Computed values

* Co2NiSi6 (P-3m1), -2.4% axial strain in the [0001] direction: MACE-MPA-0 (machine-learned potential) V/N 12.9 Å³/atom
* CdCuSSe (Pmm2): DFT-r2SCAN (remark: doubtful: it includes the strain energy of another functional's geometry) formation enthalpy -0.42 eV per atom
* Ge2PbC3 (P3m1): DFT-PBEsol calculated VBM–CBM gap 0.00 eV
* cubic RbZnF3, -1% isotropic strain within the (110) plane: PET-OMAD-S (machine-learned potential) E_strain 1.229 meV atom⁻¹, average in-plane normal stress (+ tensile, − compressive) -1.437 GPa